{"compound": "3R-CuAlO2", "system": "substitutional thallium impurity at the aluminum site, 1 in 16", "method": "DFT-PBEsol", "substitution energy [eV]": 7.78}
{"compound": "Sn4Si4C5Ge3", "space_group": "P1", "system": "substitutional aluminum impurity at the silicon site (site 2 of 4), 1 in 8", "method": "MACE-MPA-0 (machine-learned potential)", "substitution energy [eV]": -0.15}
{"compound": "sudovikovite (PtSe2)", "system": "substitutional titanium impurity at the platinum site, 1 in 9", "method": "rev-vdW-DF2", "substitution energy [eV]": -1.56}
{"compound": "ordered W0.25Mo0.75S0.5Te1.5", "space_group": "P3m1", "system": "substitutional antimony impurity at the tellurium site (site 5 of 6), 1 in 18", "method": "rev-vdW-DF2", "substitution energy [eV]": 0.70}
{"compound": "RbNaPtAs2", "space_group": "Cmcm", "system": "substitutional silicon impurity at the arsenic site, 1 in 16", "method": "r²SCAN+rVV10", "substitution energy [eV]": 0.60}
{"compound": "MgPb2S2Se", "space_group": "P3m1", "system": "substitutional chlorine impurity at the selenium site, 1 in 4", "method": "r²SCAN+rVV10", "substitution energy [eV]": -0.33}
{"compound": "Ti5Sn3", "space_group": "P6_3/mcm", "system": "substitutional manganese impurity at the tin site, 1 in 12", "method": "DFT-HSE06", "substitution energy [eV]": 3.06}
{"compound": "GeBi4STe6", "space_group": "P-3m1", "system": "substitutional selenium impurity at the tellurium site (site 3 of 3), 1 in 18", "method": "optPBE-vdW", "remark": "doubtful: it includes the strain energy of another functional's geometry", "substitution energy [eV]": -0.24}
{"compound": "YScHf2P4", "space_group": "P2/m", "system": "substitutional antimony impurity at the phosphorus site (next to 3 Hf, 1 Sc and 2 Y), 1 in 16", "method": "DFT-r2SCAN", "substitution energy [eV]": 2.14}
{"compound": "Th3P4-type Pa3As4", "system": "substitutional tin impurity at the arsenic site, 1 in 16", "method": "DFT-HSE06", "remark": "doubtful: it includes the strain energy of another functional's geometry", "substitution energy [eV]": 2.04}
{"compound": "MnFeCo2Ni4", "space_group": "P4mm", "system": "substitutional silver impurity at the nickel site (next to 4 Co, 4 Fe and 4 Ni), 1 in 16", "method": "r²SCAN+rVV10", "remark": "doubtful: it includes the strain energy of another functional's geometry", "substitution energy [eV]": 1.43}
{"compound": "CdGeN2", "space_group": "I-42d", "system": "Ga substituting for Cd, 1 in 10", "method": "DFT-r2SCAN", "remark": "doubtful", "substitution energy [eV]": 0.04}
{"compound": "Mn2CoAl", "space_group": "F-43m", "system": "substitutional germanium impurity at the manganese site (next to 4 Co and 4 Mn), 1 in 16", "method": "r²SCAN+rVV10", "substitution energy [eV]": -0.25}
{"compound": "Ba2TiRuO6", "space_group": "P4/mmm", "system": "substitutional nitrogen impurity at the oxygen site (next to 2 Ru), 1 in 18", "method": "SevenNet-l3i5 (machine-learned potential)", "substitution energy [eV]": 2.90}
{"compound": "Mo3VS3Te5", "space_group": "P1", "system": "substitutional tantalum impurity at the molybdenum site (site 1 of 3), 1 in 6", "method": "DFT-HSE06", "remark": "doubtful: it includes the strain energy of another functional's geometry", "substitution energy [eV]": -0.78}
{"compound": "Sr2PdNi3Ge4", "space_group": "C222", "system": "substitutional gallium impurity at the germanium site (site 1 of 3), 1 in 12", "method": "DFT-PBEsol", "substitution energy [eV]": 0.14}